Q: What does LAK on r2SCAN geometries give for a Zn atom (bonded to 4 O; 3.43 Å from the defect) at interstitial H (charge -1; as H on metal; nearest metals Zn at 1.7 Å, In at 1.9 Å, Zn at 2.7 Å, Ga at 2.9 Å and Zn at 3.4 Å) in amorphous In-Ga-Zn oxide (In:Ga:Zn = 1:1:2) (remark: such values missed their lab check; a learned potential made the glass; usually not the lowest form at this charge; includes a lasting rearrangement of the glass)?
A: The quadrupole coupling C_Q of ⁶⁷Zn is 20.7 MHz.

Task: estimate the LAK on r2SCAN geometries result for a Zn atom (bonded to 3 O; to 4 O without the defect; 1.71 Å from the defect) at an O vacancy (charge 0; the missing O was bonded to 1 In and 2 Zn; nearest metals In at 1.7 Å, Zn at 1.7 Å, Zn at 2.9 Å, Ga at 3.1 Å and Ga at 3.3 Å) in low-density amorphous InGaZnO4 (5.24 g/cm³) (remark: such values missed their lab check; a learned potential made the glass).
Answer: quadrupole coupling C_Q of ⁶⁷Zn 19.5 MHz

Q: What does HSE06 on r2SCAN geometries give for a Zn atom (bonded to 4 O; 3.16 Å from the defect) at interstitial H (charge -1; as H on metal; nearest metals Zn at 1.6 Å, In at 2.1 Å, Zn at 2.5 Å, Ga at 2.5 Å and Zn at 3.2 Å) in amorphous multicomponent oxide with In, Ga and Zn cations in a mole ratio of 2:1:2 (remark: such values missed their lab check; a learned potential made the glass; usually not the lowest form at this charge; includes a lasting rearrangement of the glass)?
A: The quadrupole coupling C_Q of ⁶⁷Zn is 13.9 MHz.

Q: What does HSE06 on r2SCAN geometries give for a Zn atom (neighbours O at 1.88, 2.00 and 2.01 Å; H at 1.65 Å; nearest metal Zn at 2.70 Å; 1.65 Å from the defect) at interstitial H (charge -1; as H on metal; nearest metals Zn at 1.6 Å, In at 1.9 Å, Zn at 2.7 Å, Zn at 2.8 Å and Zn at 2.8 Å) in a-In-Zn-O (cation ratio In:Zn = 1:2) (remark: such values missed their lab check; a learned potential made the glass; the structure isn't a minimum in HSE06; usually not the lowest form at this charge)?
A: The quadrupole coupling C_Q of ⁶⁷Zn is -20.5 MHz and the field-gradient asymmetry η is 0.52.

Task: estimate the LAK on r2SCAN geometries result for a Zn atom (bonded to 4 O; 3.61 Å from the defect) at an O vacancy holding one H (charge -1; as H on metal; the missing O was bonded to 1 In and 3 Zn; nearest metals Zn at 1.9 Å, Zn at 2.0 Å, Zn at 2.1 Å, In at 2.1 Å and Zn at 3.0 Å) in a-In-Zn-O (cation ratio In:Zn = 1:3) (remark: such values missed their lab check; a learned potential made the glass; it may ionize in a larger cell; metals trap two of the electrons, and in HSE06 such forms are almost never as stable as charge +1; the sign means little, as η is near 1).
Answer: quadrupole coupling C_Q of ⁶⁷Zn 15.7 MHz

Q: What does LAK on r2SCAN geometries give for a Zn atom (neighbours O at 1.91 and 1.93 Å; H at 1.64 Å; nearest metal Zn at 2.57 Å; 1.64 Å from the defect) at an O vacancy holding one H (charge -1; as H on metal; the missing O was bonded to 4 Zn; nearest metals Zn at 1.1 Å, Zn at 1.6 Å, Zn at 2.2 Å, Zn at 3.2 Å and Zn at 3.3 Å) in amorphous multicomponent oxide with In, Ga and Zn cations in a mole ratio of 1:1:4 (remark: such values missed their lab check; a learned potential made the glass; metals trap two of the electrons, and in HSE06 such forms are almost never as stable as charge +1; includes a lasting rearrangement of the glass)?
A: The quadrupole coupling C_Q of ⁶⁷Zn is 33.3 MHz and the field-gradient asymmetry η is 0.05.

Q: What does LAK on r2SCAN geometries give for a Zn atom (bonded to 4 O; 2.79 Å from the defect) at interstitial H (charge -1; as a hydroxyl; nearest metals In at 2.4 Å, In at 2.5 Å, Ga at 2.6 Å, Zn at 2.7 Å and Zn at 2.8 Å) in amorphous In-Ga-Zn oxide (In:Ga:Zn = 3:1:2) (remark: such values missed their lab check; a learned potential made the glass; metals trap two of the electrons, and in HSE06 such forms are almost never as stable as charge +1)?
A: The quadrupole coupling C_Q of ⁶⁷Zn is -22.2 MHz.

Q: What does LAK on r2SCAN geometries give for a Zn atom (bonded to 5 O; 3.71 Å from the defect) at an O vacancy holding one H (charge -1; as H on metal; the missing O was bonded to 1 Ga and 2 Zn; nearest metals Ga at 1.5 Å, Zn at 1.7 Å, Zn at 1.8 Å, Zn at 2.7 Å and Ga at 3.3 Å) in amorphous multicomponent oxide with In, Ga and Zn cations in a mole ratio of 1:3:6 (remark: such values missed their lab check; a learned potential made the glass; metals trap two of the electrons, and in HSE06 such forms are almost never as stable as charge +1)?
A: The quadrupole coupling C_Q of ⁶⁷Zn is -6.3 MHz.

Q: What does LAK on r2SCAN geometries give for a Zn atom (bonded to 5 O and 1 H; to 6 O without the defect; 2.04 Å from the defect) at an O vacancy holding two H (charge 0; as two H on metals; the missing O was bonded to 1 Ga and 3 Zn; nearest metals Ga at 1.8 Å, Zn at 2.0 Å, Zn at 2.2 Å, Zn at 2.2 Å and Ga at 3.0 Å) in amorphous multicomponent oxide with In, Ga and Zn cations in a mole ratio of 1:3:2 (remark: such values missed their lab check; a learned potential made the glass)?
A: The quadrupole coupling C_Q of ⁶⁷Zn is 11.9 MHz.

Task: estimate the r²SCAN result for a Zn atom (bonded to 4 O at 1.92 to 2.10 Å) in amorphous multicomponent oxide with In, Ga and Zn cations in a mole ratio of 5:1:6 (no defects, quench #4) (remark: such values missed their lab check; a learned potential made the glass).
Answer: quadrupole coupling C_Q of ⁶⁷Zn 26.6 MHz and field-gradient asymmetry η 0.33

Task: estimate the HSE06 on r2SCAN geometries result for a Zn atom (bonded to 4 O; 3.00 Å from the defect) at interstitial H (charge -1; as H on metal; nearest metals Zn at 1.8 Å, In at 1.9 Å, Zn at 2.0 Å, Zn at 3.0 Å and In at 3.1 Å) in a-In-Zn-O (cation ratio In:Zn = 1:1) (remark: such values missed their lab check; a learned potential made the glass; it may ionize in a larger cell; usually not the lowest form at this charge).
Answer: quadrupole coupling C_Q of ⁶⁷Zn -18.8 MHz

Task: estimate the HSE06 on r2SCAN geometries result for a Zn atom (bonded to 4 O; 3.29 Å from the defect) at an O vacancy holding two H (charge +2; as one H on metal and a hydroxyl; the missing O was bonded to 3 In and 1 Zn; nearest metals In at 2.0 Å, Zn at 2.1 Å, In at 2.3 Å, In at 2.7 Å and Ga at 3.1 Å) in amorphous multicomponent oxide with In, Ga and Zn cations in a mole ratio of 4:2:3 (remark: such values missed their lab check; a learned potential made the glass).
Answer: quadrupole coupling C_Q of ⁶⁷Zn 12.1 MHz

Q: What does HSE06 on r2SCAN geometries give for a Zn atom (bonded to 4 O; 2.68 Å from the defect) at interstitial H (charge +1; as a hydroxyl; nearest metals In at 2.6 Å, Zn at 2.7 Å, In at 2.7 Å, Ga at 2.7 Å and In at 2.8 Å) in amorphous multicomponent oxide with In, Ga and Zn cations in a mole ratio of 3:1:1 (remark: such values missed their lab check; a learned potential made the glass)?
A: The quadrupole coupling C_Q of ⁶⁷Zn is -15.0 MHz.